DFT results

* a single Pd adatom on graphene: r²SCAN+rVV10 d(ad–C), shortest, most stable site 2.16 Å, elevation above the unadsorbed surface's outermost atom at the energetically lowest site 2.18 Å, Bader charge at the most stable site 0.19 e, abs(m_s) of the adatom from Hirshfeld partitioning, lowest-energy adsorption site 0.00 Bohr magnetons